We ran r2SCAN meta-GGA on the Hf_{Si}-N_{O} complex in α-quartz silicon(IV) oxide (in its lowest form at each charge) (remark: depends on the cell's size; its two charges lie on unlike sites or axes; not checked against measurements) and found that its pressure coefficient of ε(+2/+1) − E_V is 70 meV/GPa and its pressure coefficient of E_C − ε(+2/+1) is 23 meV/GPa.
When a surface Al atom (bonded to 3 N, and to F of the adsorbate; 4.4 Å below the adsorbate-free surface's top heavy atom) beside reacted CF2 (split into C (on Al and N) and 2 × F (on Al)) on AlN(0001) with 75% F coverage relative to the top-layer Al sites (coverage 1.00 per nm²) is calculated with HSE06 ΔSCF on r2SCAN+rVV10 geometries (remark: its lab check passed, but had no case like this; the slab has an unscreened polarization field; the slab's own field lowers the top's lines by roughly 0.55 eV against the substrate's; its calibration, in a metal, may not carry over; other products may be lower), the Al 2p3/2 core ionization energy (relative to the vacuum level of the surface with no adsorbate, calibrated using one experimental peak) is 80.78 eV.
When an O atom (bonded to 3 In and 1 Zn; 2.77 Å from the defect) at an O vacancy (charge +2; the missing O was bonded to 4 In; nearest metals In at 2.3 Å, In at 2.4 Å, In at 2.5 Å, In at 2.6 Å and Ga at 3.5 Å) in amorphous In-Ga-Zn oxide (In:Ga:Zn = 3:1:2) is calculated with r2SCAN meta-GGA (remark: such values missed their lab check; a learned potential made the glass), the electric quadrupole coupling constant C_Q of the O-17 nucleus is 3.62 MHz and the quadrupolar asymmetry parameter η_Q is 0.66.
We ran r2SCAN meta-GGA on a Ga atom (bonded to 4 O; 3.33 Å from the defect) at an O vacancy holding two H (charge +2; as one H on metal and a hydroxyl; the missing O was bonded to 1 In, 1 Ga and 2 Zn; nearest metals Zn at 1.9 Å, Zn at 2.0 Å, Ga at 2.2 Å, In at 2.4 Å and Ga at 3.5 Å) in amorphous indium gallium zinc oxide with an atomic ratio of In:Ga:Zn = 1:4:1 (remark: not checked against measurements; a learned potential made the glass; the structure isn't a minimum in HSE06; without the cell's charged background, about 0.2 eV higher per unit of positive charge; with the core hole its sign may differ) and found that its Ga 1s XPS binding energy shift (initial-state approximation) referenced to the mean of all Ga sites in the defect-free film is -0.02 eV and its initial-state gallium 1s core-electron binding energy minus that of the same atom without the defect is -0.09 eV.
When the reaction PCl3(g) → PCl2* + Cl* (dissociative adsorption) at two bonded surface atoms (bare Ge and bare Ge) on Ge(110) with H termination away from the reaction site (1.36 nm² cell) is calculated with HSE06-D3(BJ)//r2SCAN+rVV10 (remark: r2SCAN+rVV10 missed its lab check on barriers; a lower path may exist), the transition-state energy relative to the adsorbed state is 0.57 eV, the apparent activation energy (TS relative to the separated reactants) is -0.18 eV, the reverse activation barrier E_a(rev) is 2.31 eV and the overall reaction barrier, maximum energy rise from any state to a subsequent state is 0.57 eV.
We ran LAK on r2SCAN geometries on a Ga atom (bonded to 5 O; 3.70 Å from the defect) at an O vacancy with one H 3.2 Å away (charge -1; as H on metal; the missing O was bonded to 2 In, 1 Ga and 1 Zn; the metals nearest to the vacant site are Ga at 1.5 Å, In at 1.9 Å, In at 2.1 Å, Ga at 3.7 Å and In at 3.8 Å) in amorphous In-Ga-Zn oxide (In:Ga:Zn = 4:1:1) (remark: such values missed their lab check; a learned potential made the glass; it may ionize in a larger cell; metals trap two of the electrons, and in HSE06 such forms are almost never as stable as charge +1; includes a lasting rearrangement of the glass) and found that its ⁷¹Ga C_Q is -19.2 MHz.
When an O atom (bonded to 2 In and 1 Ga at 1.83 to 2.21 Å) in amorphous indium gallium zinc oxide with an atomic ratio of In:Ga:Zn = 2:3:1 (defect-free, quenched sample 3) is calculated with r2SCAN meta-GGA (remark: such values missed their lab check; a learned potential made the glass), the electric quadrupole coupling constant C_Q of the O-17 nucleus is -4.04 MHz and the quadrupolar asymmetry parameter η_Q is 0.73.
We ran r2SCAN meta-GGA on a Ga atom (bonded to 4 O; to 5 O without the defect; 3.08 Å from the defect) at an O vacancy holding one H (charge -1; as H on metal; the missing O was bonded to 1 Ga and 3 Zn; nearest metals Ga at 1.6 Å, Zn at 1.8 Å, Zn at 2.1 Å, Zn at 2.7 Å and Ga at 3.2 Å) in Ga-Zn-O in the amorphous phase (Ga:Zn at. ratio 1:5) (remark: such values missed their lab check; a learned potential made the glass; metals trap two of the electrons, and in HSE06 such forms are almost never as stable as charge +1) and found that its ⁷¹Ga C_Q is -17.0 MHz and its quadrupolar asymmetry parameter η_Q is 0.74.
We ran r2SCAN meta-GGA on an O atom (bonded to 5 In; to 4 In without the defect; 2.71 Å from the defect) at interstitial H (charge -1; as H on metal; nearest metals In at 1.8 Å, In at 1.9 Å, In at 2.9 Å, In at 3.2 Å and In at 3.3 Å) in In-Ga-O in the amorphous phase (In:Ga at. ratio 3:1) (remark: not checked against measurements; a learned potential made the glass; usually not the lowest form at this charge; without the cell's charged background, about 0.2 eV higher per unit of positive charge; with the core hole its sign may differ) and found that its O 1s XPS binding energy shift (initial-state approximation) referenced to the mean of all O sites in the defect-free film is -0.26 eV and its initial-state oxygen 1s core-electron binding energy minus that of the same atom without the defect is 0.03 eV.
When a Ga atom (with a share of the trapped electrons; neighbours O at 1.88, 1.94, 1.96 and 2.11 Å; nearest metal Ga at 2.56 Å; 1.87 Å from the defect) at an O vacancy holding one H (charge -1; as H on metal; the missing O was bonded to 3 Ga; nearest metals Ga at 1.5 Å, Ga at 1.9 Å, Ga at 2.0 Å, Zn at 2.5 Å and Zn at 3.4 Å) in amorphous Ga-Zn oxide (Ga:Zn = 1:2) is calculated with LAK on r2SCAN geometries (remark: such values missed their lab check; a learned potential made the glass; it may ionize in a larger cell; metals trap two of the electrons, and in HSE06 such forms are almost never as stable as charge +1), the ⁷¹Ga C_Q is -15.1 MHz and the quadrupolar asymmetry parameter η_Q is 0.81.
When a Ga atom (in C2H6Ga; bonded to 2 C, and to 2 O of the surface) of the adsorbed product of the step O-H* + GaMe3 → O-GaMe2* + CH4 on hydroxylated cubic bixbyite In2O3(111) (3.4 bridging OH/nm²) (coverage 0.56 per nm²) is calculated with r2SCAN ΔSCF on r2SCAN+rVV10 geometries (remark: not checked against measurements; the product may have lower forms), the Ga 2p3/2 XPS chemical shift vs. Ga bonded to 3 C in gas-phase TMGa is -2.10 eV, the initial-state contribution to the Ga 2p3/2 core-level binding-energy shift relative to Ga bonded to 3 C in gaseous GaMe3 is -1.07 eV and the ΔBE_FS of Ga 2p3/2 relative to Ga bonded to 3 C in gaseous TMGa is -1.03 eV.
We ran r2SCAN meta-GGA on H_i in a-In-Y-O (In:Y = 5:1) (charge -1, with H bonded to In at 1.81 Å, In at 2.29 Å, In at 2.31 Å, and 2.39 Å from the nearest O) (remark: a learned potential made the glass; this method's wavenumbers just missed their lab check) and found that its frequency of the highest harmonic H mode is 1522 cm-1 and its Bader net charge on hydrogen is -0.45 e.
We ran r2SCAN+rVV10 on Zr(NEtMe)4 adsorbed on bare In0.5Ga0.5As(110) (coverage 0.51 per nm², intact) (remark: the alloy is an ordered stand-in) and found that its closest bonding distance of adsorbate Zr to surface As is 2.90 Å, its closest bonding distance of adsorbate N to surface In is 2.30 Å, its closest bonding distance of adsorbate N to surface Ga is 2.10 Å, its largest Zr-N bond length change upon adsorption is 0.206 Å, its largest C-N bond length change upon adsorption is 0.040 Å and its largest C-H bond length change upon adsorption is -0.012 Å.
We ran rev-vdW-DF2 on solid Co(C10H16)(C5Me5) (C10H16 has SMILES CC1=C(C)C(C)C(C)=C1C) (molecular crystal, space group Pbca, 8 formula units per primitive cell, hypothetical packing copied from the Rh analogue) (remark: this method missed its lab check on differences between like compounds; this functional's sublimation energies depend on the pseudopotentials) and found that its ΔE_sub (static, no vibrations) is 106.3 kJ/mol, its sublimation enthalpy at 298 K, estimated as the static lattice energy magnitude minus 2RT is 101.4 kJ/mol, its rigid-molecule static sublimation energy (in-crystal molecular geometry) is 110.6 kJ/mol and its negative of the intramolecular strain energy in the crystal is -4.2 kJ/mol.
We ran DD-RSH-CAM on interstitial W in Ge4Se3S (space group P-1) (an ordered alloy) (remark: a lower state may be missing; spin-orbit coupling matters here, and is left out; less sure for a partly filled d or f shell; a charge may not be stable; this method missed its lab check) and found that its (4+/3+) thermodynamic transition level above the valence band edge is 0.20 eV, its (4+/3+) thermodynamic transition level below the conduction band edge is 1.21 eV, its (3+/2+) thermodynamic transition level above the valence band edge is 0.46 eV, its (3+/2+) thermodynamic transition level below the conduction band edge is 0.95 eV, its (2+/1+) thermodynamic transition level above the valence band edge is 0.62 eV and its (2+/1+) thermodynamic transition level below the conduction band edge is 0.79 eV.
We ran r2SCAN+rVV10 on the band of the skeletal bend at N bonded to two C and Ga (mixed with the Ga-N stretch of N bonded to two C and Ga; skeletal bend at Ga bonded to four N; one mode per cell) at the reacting site after the step SiMe3(NMe2) → SiMe3* + NMe2* on bare GaN(10-10) surface with no adsorbates (1.0 nm² cell) (remark: not checked against measurements; the product may have lower forms) and found that its IR intensity per cell from the dynamic dipole normal to the surface is 4.8 km/mol.
When an O atom (bonded to 3 Hf at 2.01 to 2.12 Å; 2.4 Å from the defect's centre; 3.2 Å into the monoclinic HfO2(001) from the electrode's outer plane) at interstitial H (0.9 Å outside the electrode's outer plane) in a stack of TiN(111)/HfO2(001)/TiN(111) heterostructure with HfO2 in the monoclinic phase is calculated with r2SCAN meta-GGA (remark: one small model of the interface), the ground-state atoms-in-molecules (AIM) charge on O is -1.34 e and the increase in electron population on the core-hole atom from states within about 1 eV of the Fermi energy is 0.00.
We ran RPBE on an adatom of silicon on the Si-terminated (001) facet of PdSi in the MnP structure (ideal cut, lowest-energy termination) (remark: not checked against measurements; its lowest form is Si vacancy plus 2 × Si adatom; a lower form of the defect may exist; may depend on the cell's size; may not be converged with the cell's size; this ideal face wouldn't be stable in equilibrium) and found that its ΔE_f^eff vs. stoichiometric bulk at 300 °C is -1.90 eV.
When an interfacial N dangling bond backed by two Si and one Ga, with H added, in Si3N4 on the polar faces of Al0.25Ga0.75N (1.1 Å into the amorphous Si3N4 from interface 1, the metal face, (0001), of Al0.25Ga0.75N against Si3N4) is calculated with HSE06 hybrid DFT (remark: one site in one model), the net spin moment of the cell at charge 0 is 0.00 Bohr magnetons.
We ran B3LYP-D4/C-PCM on the intermediate in the aqueous cleavage of the Si-C bond of Si(OSiH3)2(OH)-CH3 (a cluster model of a low-k organosilicate) by HF with H3O⁺ (3 further explicit waters, etchant at 1 mol/L, its parts already together, associative path; at this point: adduct) and found that its Si-C bond distance (bond to the leaving group) is 1.856 Å, its internuclear separation R(Si–F) of the new bond is 1.714 Å and its new bond–leaving group bond angle is 97 deg.
We ran r2SCAN+rVV10 on Co at the coincidence interface of Ir(111) with two sheets of graphene (most stable site, one solute atom per 0.83 nm², matched at 13:16 surface cells, rotated by 13.9°, graphene strained by -0.5% and -0.5%) (remark: an idealized interface, with no sites tried inside the graphene) and found that its distance between the cobalt solute and its closest iridium neighbor is 2.63 Å, its Bader charge on the Co solute atom is 0.65 e, its local magnetic moment of the Co solute from Hirshfeld analysis is 2.01 Bohr magnetons and its Voronoi volume V_V of solute Co is 13.6 Å3.
We ran optB88-vdW//rev-vdW-DF2 on CoH(PF3)4(g) + 4/3 O3(g) -> Co(s) + 4 POF3(g) + 1/2 H2(g) (remark: this method missed its lab check, putting depositions too far uphill) and found that its ΔE_elec of reaction is -10.83 eV, its reaction free energy at 200 °C with each gas at 1 bar is -12.17 eV, its reaction free energy at 300 °C with each gas at 1 bar is -12.44 eV and its reaction free energy at 400 °C with each gas at 1 bar is -12.70 eV.
When the reaction SiCl4 → SiCl3* + Cl* (dissociative adsorption) on TiN(100) surface, no adsorbates or surface termination groups (1.16 nm² cell) is calculated with r2SCAN+rVV10 (remark: not checked against measurements), the E_ads before reaction (negative = bound) is -2.17 eV, the reaction energy ΔE, separated reactants → product is -2.45 eV and the E(product, best site found) − E(separated reactants) is -2.69 eV.
When the Zn_{Ga}-H_{i} complex in gallium monoarsenide (charge 0, C3v symmetry) is calculated with HSE06 at r2SCAN's lattice, the length of the H–As bond at the defect center in a supercell of 64 lattice sites with single-k-point sampling is 1.511 Å.